According to rev-vdW-DF2, monolayer GaSe-type AlTe on a polar monolayer of α-In2Se3 (1×1 on 1×1 cells, the polar layer strained to fit, the polar layer's dipole towards GaSe-type AlTe, which lies on its fourfold side) (remark: not checked against measurements; sensitive to the choice of valence shells) has an interlayer binding energy of 16.49 meV/Å² and an interlayer spacing between the facing atomic planes of 3.160 Å.
At the r2SCAN level, an O atom (neighbours Ga at 1.86 Å (which has 4 O), Ga at 1.98 Å (5 O), Zn at 2.02 Å (3 O); 2.98 Å from the defect) at an O vacancy holding one H (charge 0; as H on metal; the missing O was bonded to 1 Ga and 3 Zn; nearest metals Ga at 2.0 Å, Zn at 2.0 Å, Zn at 2.3 Å, Zn at 2.4 Å and Ga at 3.6 Å) in amorphous Ga-Zn-O with Ga:Zn = 1:2 (remark: not checked against measurements; a learned potential made the glass; this form is never the stable one in HSE06) shows an isotropic ¹⁷O hyperfine coupling of -52.0 MHz, a principal ¹⁷O hyperfine value (smallest in size) of -41.8 MHz, a principal ¹⁷O hyperfine value (middle in size) of -42.0 MHz and a principal ¹⁷O hyperfine value (largest in size) of -72.2 MHz.
According to r2SCAN, interstitial Be at the threading mixed (a+c) dislocation in AlN (space group P63mc) (Burgers vector 1/3⟨11-23⟩, line along [0001], glide plane (1-100), lowest core structure found, one defect per 10.0 Å of line) has a distance from Be to its nearest atom (at the core, charge 0) of 1.57 Å, a Löwdin charge of Be (at the core, charge 0) of 1.54 e, a distance of its best site from the core's centre (charge 0) of 3.4 Å and an excess Voronoi volume of its best site in the clean core (charge 0) of 9.5 %.
According to HSE06, As_S in Ge₄Se₃S (space group #2) (an ordered alloy) (remark: may be too deep; not checked against measurements) has a transition level above valence band (0/-1) of 0.15 eV.
According to r2SCAN+rVV10, the reaction Si-O + HBr → Si-Br + H-O of one molecule with one Si-O bond in silicon oxycarbide (amorphous, 9 at% C, 0 at% H, model formula Si₄₂C₁₀O₆₄) (at one 1.63 Å bond picked as typical, with the attacked Si bonded to 4 O, and the leaving O to 2 Si at an angle of 134° to the bond) (remark: this method missed its lab check on reaction energies; the glass is a bond-switching model; the attacked bond doesn't fully break) has a reaction energy (from the free gas and the empty glass, negative if favourable) of 1.30 eV.
According to PBE0-D3(BJ)//ωB97X-D3(BJ), the gas-phase dissociative electron attachment e⁻ + BMe2(tBu) → BMe(tBu)⁻ + CH3 (remark: not checked against measurements) has a thermochemical threshold energy at 0 K of 4.34 eV.
At the r2SCAN level, an O atom (bonded to 3 Ga; 3.51 Å from the defect) at interstitial H (charge -1; as H on metal; nearest metals Ga at 1.5 Å, Ga at 2.5 Å, Ga at 3.0 Å, Ga at 3.1 Å and Ga at 3.3 Å) in amorphous In-Ga-O with In:Ga = 1:2 (remark: such values missed their lab check; a learned potential made the glass; usually not the lowest form at this charge) shows a quadrupole coupling C_Q of ¹⁷O of 5.60 MHz and a field-gradient asymmetry η of 0.23.
According to CCSD(T)//ωB97X-D3(BJ), the gas-phase dissociative ionization e⁻ + AlCl(NMe2) → AlCl + NMe2⁺ (rearranged) + 2 e⁻ (remark: not checked against measurements) has a thermochemical threshold energy at 0 K of 7.66 eV.
At the TASK on r2SCAN+rVV10 geometries level, F-doped 2H-MoTe₂ (P63/mmc, 6.25% of Te sites substituted, 1.6×10²¹ cm⁻³) (bulk layered crystal, periodic array of neutral dopants, at the undoped r2SCAN+rVV10 lattice, site symmetry 3m, no spin-orbit coupling) (remark: not checked against measurements; another form is close in energy, and other methods may prefer it) shows a calculated mean energy of the majority-spin impurity band in the gap (above the valence band edge) of 0.51 eV, a calculated bottom of the majority-spin impurity band in the gap (above the valence band edge) of 0.05 eV, a calculated top of the majority-spin impurity band in the gap (above the valence band edge) of 0.96 eV, a filling of the majority-spin impurity band in the gap of 49 %, a share on F of the majority-spin impurity band in the gap of 0.0 % and a share on F's neighbors of the majority-spin impurity band in the gap of 71 %.
At the HSE06 level, a Ge dangling bond (backed by three O) near the interface of GeO2 on Ge(110) (2.0 Å into the amorphous GeO2 from interface 2) (remark: one site in one model; this method missed its lab check) shows an isotropic Ge-73 hyperfine coupling of the atom with the most spin (charge state 0) of -604.7 MHz.
According to LDA, antipolar orthorhombic (Pbca) Hf0.5Zr0.5O2 with Sr on 3.12% of the cation sites and compensating vacancies on 1.56% of the O sites (clamped to the polar phase's (111) plane at +2% biaxial strain, in its own lowest orientation, one quasi-random Zr16Hf15SrO63 cell) (remark: not checked against measurements) has an energy relative to the polar Pca21 film of -4.6 meV per formula unit.
According to r2SCAN, a S_O-V_Ga pair in β-Ga₂O₃ (space group #12) (on the Ga site with 4 O neighbours at a mean 1.84 Å and the O site with 3 Ga neighbours at a mean 1.87 Å, net spin 1 μB at charge +2 and 0 μB at charge +1, in a metastable form at charge +1) (remark: it has rearranged away from the named sites; one charge is never the lowest (negative U); the same atoms are lower as another defect; the host also self-traps holes; such energies were too low in their lab check) has a vertical emission energy if radiative (hole capture at charge +1) of 0.67 eV.